trigonal Ta2Ti2CN3 (space group P3m1)
functional: PBEsol+DMFT
maximum PM-phase persistent d-shell moment: 0.239 Bohr magnetons
highest instantaneous on-site magnetic moment of the d electrons: 1.442 Bohr magnetons
mass enhancement m*/m: 1.207

hexagonal hafnium nickel carbide (HfNiC) (space group P-62m)
functional: SevenNet-l3i5 (machine-learned potential)
V/N: 11.4 Å³/atom

rhombohedral In2Ga5P3As4 (space group R3m)
functional: DFT (PBEsol)
effective mass of electrons: 0.04 m_e

tetragonal Mg-Ag-Cu compound MgAg2Cu (space group I4/mmm)
functional: LDA (VWN)
density of states within about 0.2 eV of the Fermi energy: 0.297 states/eV per atom
average vF: 12.07 10⁵ m/s

Al2B3N4P (space group Imm2)
functional: hybrid DFT (HSE06)
computed Eg (direct): 2.071 eV

tetragonal beryllium zinc cadmium selenide (BeZn2CdSe4) (space group P-42m)
functional: DFT (r2SCAN)
reciprocal of the direction-averaged inverse hole effective mass: 0.327 m_e

rhombohedral Sn5SSe3Te (space group R3m)
functional: PET-OMat-S (machine-learned potential)
V/N: 28.4 Å³/atom

TaAu3 (space group Pmmn)
functional: DFT (PBEsol)
density of states within about 0.2 eV of the Fermi energy: 0.327 states/eV per atom

HfNb3C2N2 (space group Pmmm)
functional: r2SCAN+SOC
density of states within about 0.2 eV of the Fermi energy: 0.379 states/eV per atom

monoclinic niobium sulfide (Nb2S5) (space group C2/c)
functional: DFT (r2SCAN)
effective mass of electrons: 0.27 m_e

w-BN (space group P63mc), -3% uniaxial strain along [11-20]
functional: DFT (PBEsol)
strain energy: 16.57 meV per atom
σ (uniaxial, tension positive): -30.41 GPa

Ba2PdSe (space group R-3m)
functional: DFT-LDA
computed Eg (direct): 0.799 eV

monoclinic Rb2HOCl (space group P21/m)
functional: r2SCAN+D3(BJ)-ATM
lowest zone-center optical phonon frequency (negative if imaginary): 43.39 cm⁻¹
average high-frequency dielectric constant: 2.343
long-wavelength refractive index n∞ averaged over polarisation directions: 1.531

trigonal lithium lanthanum antimonide (Li3LaSb2) (space group P-3m1)
functional: hybrid DFT (HSE06)
computed E_gap: 0.40 eV

tetragonal Ba-Sn compound Ba2Sn (space group I4/mmm)
functional: DFT (PBEsol)
ρλ along the c-axis: 46.63 10⁻¹⁶ Ω m²

BiGaO3 (space group Cm)
functional: hybrid DFT (HSE06)
V/N: 13.2 Å³/atom